First-principles data

pristine Mo(110), surface Mo atom (bonded to 10 Mo, and to Zn of the adsorbate; level with the adsorbate-free surface's top heavy atom; one of 3 alike) beside the adsorbed product of the step ZnEt2 → ZnEt* + Et*, θ = 0.89 nm⁻²
functional: r2SCAN+rVV10
remark: the product may have lower forms
shortest bond length Mo-Mo: 2.63 Å
longest bond length Mo-Mo: 3.16 Å
bond length Mo-Zn (to the adsorbate): 2.72 Å